DFT results

Compound  Symmetry  System  Method  Remark  Result
an O vacancy with added 2 H near the interface of amorphous Al2O3 on β-Ga2O3(-201)  -  1.1 Å into the amorphous Al2O3 from interface 1  r²SCAN  one site in one model; the passivant doesn't stay bonded at the defect; a nearby site is lower; a lower state of another sort isn't counted; includes a wider rearrangement of the stack; its depth differs with its charge; the same calculation in HSE06 missed its lab check  charge transition level (CTL) +4/+2 with the β-Ga<sub>2</sub>O<sub>3</sub> VBM set to zero 0.97 eV
sphalerite ZnSe  -  substitutional tungsten impurity at the zinc site  HSE  -  zero-phonon line for electron capture in charge state +2 1.28 eV; relaxation energy for electron capture in charge state +2 0.38 eV; ⟨ħω⟩ (e⁻ capture, initial q = +2) 22 meV; lower limit on the Huang–Rhys factor for electron capture by a center of charge +2 17.0; classical energy barrier to non-radiative electron capture by the defect in charge state +2 0.55 eV; E<sub>em</sub> (radiative e⁻ capture, initial charge +2) 0.91 eV
BN  F-43m  Cl on N's site, charge +1, 1 unpaired electron, no free-carrier scattering, 1e20 defects/cm³  PBEsol (partly with r²SCAN force constants) + T-matrix and Boltzmann transport  the same calculation in r2SCAN missed its lab check on dopants that give free carriers; the defect's scattering is probably a little low; leaves out scattering by the defect's spin or reorientation; rough, as a distortion around the defect is nearly unstable; rough, as it relaxed to another structure than r2SCAN's; that move may be an artifact of one k-point  avg. phonon-defect relaxation rate 1/τ<sub>def</sub> (f = 3 THz) 7.1 ns⁻¹; avg. phonon-defect relaxation rate 1/τ<sub>def</sub> (f = 4 THz) 530 ns⁻¹; avg. phonon-defect relaxation rate 1/τ<sub>def</sub> (f = 6 THz) 29 ns⁻¹; avg. phonon-defect relaxation rate 1/τ<sub>def</sub> (f = 8 THz) 30 ns⁻¹; avg. phonon-defect relaxation rate 1/τ<sub>def</sub> (f = 12 THz) 190 ns⁻¹; avg. phonon-defect relaxation rate 1/τ<sub>def</sub> (f = 16 THz) 140 ns⁻¹
β-WB  Cmcm  -  RPBE  not checked against measurements  specific Sharvin conductance, (001) plane 1.22 ×10¹⁵ S/m²; specific Sharvin conductance, (100) plane 0.940 ×10¹⁵ S/m²; specific Sharvin conductance, (010) plane 0.990 ×10¹⁵ S/m²; specific Sharvin conductance, (110) plane 0.958 ×10¹⁵ S/m²; specific Sharvin conductance, (101) plane 1.06 ×10¹⁵ S/m²; specific Sharvin conductance, (011) plane 1.18 ×10¹⁵ S/m²
antimony–platinum neutral-atom pair in isolation  -  lowest electronic state found, interaction energy divided by the bare nuclear Coulomb repulsion  scalar-relativistic r²SCAN  not checked against measurements; lacks spin-orbit coupling, which matters here  screening function at r = 2 Å -4.41e-05; screening function at r = 2.2 Å -0.000121
a free-standing (-101) film of 8 cation layers cut from monoclinic (P21/c) HfO2  -  with 1 × (O added as a peroxide) on each face per 35 Å² cell  r²SCAN on r²SCAN+rVV10 geometries  not checked against measurements  surface energy per unit area (mean of both faces, relative to the crystal and free O2 at 0 K) 1.66 J/m2; energy above the monoclinic bulk (space group P21/c), with O<sub>2</sub> referenced to the free molecule at 0 K 449.0 meV per cation; peroxide formation energy per added O, referenced to the clean slab and O<sub>2</sub> (negative = exothermic) 0.094 eV; abs(E<sub>vac</sub>(top face) − E<sub>vac</sub>(bottom face)) 0.00 eV
electron attachment to an isolated HfCl(NH<sub>2</sub>) molecule with dissociation into neutral HfCl and the NH<sub>2</sub>⁻ anion  -  -  ωB97M-V//ωB97X-D3(BJ)  not checked against measurements; the spin-orbit correction may lower a closed shell slightly too much  thermochemical reaction threshold ΔE(0 K) 3.87 eV
aqueous [TiF3(H2O)3]⁺  -  octahedral, singlet  B3LYP-D4/C-PCM with 12 explicit outer waters  -  Ti–F bond length (avg.) 1.801 Å; average Ti–OH₂ bond length 2.077 Å; number of H-bonds donated to outer-shell waters 6; count of accepted hydrogen bonds from outer-sphere water 1
zinc-blende AlP  F-43m  substitutional magnesium impurity at the aluminum site, q = -1, defect density 1×10²⁰ cm⁻³, without phonon-carrier scattering  HSE06 (partly with r²SCAN force constants) + T-matrix and Boltzmann transport  the same calculation in r2SCAN missed its lab check on dopants that give free carriers; the defect's scattering is probably a little low  avg. phonon-defect relaxation rate 1/τ<sub>def</sub> (f = 1 THz) 0.048 ns⁻¹; avg. phonon-defect relaxation rate 1/τ<sub>def</sub> (f = 1.5 THz) 0.26 ns⁻¹; avg. phonon-defect relaxation rate 1/τ<sub>def</sub> (f = 2 THz) 1.0 ns⁻¹; avg. phonon-defect relaxation rate 1/τ<sub>def</sub> (f = 3 THz) 20 ns⁻¹; avg. phonon-defect relaxation rate 1/τ<sub>def</sub> (f = 4 THz) 75 ns⁻¹; avg. phonon-defect relaxation rate 1/τ<sub>def</sub> (f = 6 THz) 41 ns⁻¹
H-occupied O vacancy in amorphous Ga-Zn oxide with Ga:Zn = 1:2  -  averaged across sites  HSE  a learned potential made the glass; not checked against measurements  smallest single-jump barrier for metal-bonded H to form a hydroxyl group, charge state +1 1.34 eV; lowest barrier for a single H hop between metal atoms, charge state +1 1.84 eV
Cu in bcc Mo (at the Σ7 (321)[-111] STGB)  -  1.08 at/nm² of solute  RPBE  the same calculation in r2SCAN missed its lab check  segregation energy at the most stable site, relative to the most stable site in bulk Mo (negative = bound) -0.86 eV
amorphous indium gallium zinc oxide with an atomic ratio of In:Ga:Zn = 1:4:1  -  O atom (bonded to 2 In and 2 Ga; to 1 In and 2 Ga without the defect; 2.21 Å from the defect) at an O vacancy (charge 0; the missing O was bonded to 1 In and 2 Ga; nearest metals Ga at 1.3 Å, Ga at 1.6 Å, In at 2.2 Å, In at 3.4 Å and Ga at 3.4 Å)  r²SCAN  not checked against measurements; a learned potential made the glass; with the core hole its sign may differ  initial-state contribution to the O 1s binding energy shift from the average over O atoms in the defect-free film 0.30 eV; initial-state O 1s core-level binding energy shift relative to the same atom in the defect-free structure 0.26 eV
amorphous InGaZnO<sub>4</sub> quenched at 270 K/ps  -  Ga atom (bonded to 4 O; 3.80 Å from the defect) at an O vacancy (charge 0; the missing O was bonded to 2 In, 1 Ga and 1 Zn; nearest metals Ga at 1.6 Å, In at 1.9 Å, Zn at 2.0 Å, In at 2.3 Å and In at 3.6 Å)  r²SCAN  not checked against measurements; a learned potential made the glass; with the core hole its sign may differ  initial-state contribution to the Ga 1s binding energy shift from the average over Ga atoms in the defect-free film -0.01 eV; initial-state Ga 1s core-level binding energy shift relative to the same atom in the defect-free structure 0.07 eV
the gas-phase dissociative electron attachment e⁻ + WO(NH2) → W(NH2)⁻ + O  -  -  ωB97M-V//ωB97X-D3(BJ)  not checked against measurements  thermochemical reaction threshold ΔE(0 K) 6.66 eV
pseudomorphic Pt/Pd(111)  -  -  rev-vdW-DF2  the same calculation in r2SCAN+rVV10 missed its lab check on wetting; the program warned about an electronic state  −E<sub>ads</sub> per atom for the first monolayer, relative to free atoms (positive = bound) 5.92 eV
N dangling bond (backed by two Si) with S in place of the N near the interface of SiO2 on Si3N4  -  in the amorphous Si<sub>3</sub>N<sub>4</sub>, 6.0 Å away from interface 2  r²SCAN  one site in one model; shallow levels aren't counted  stable charge state across the a-Si<sub>3</sub>N<sub>4</sub> band gap 0.00 e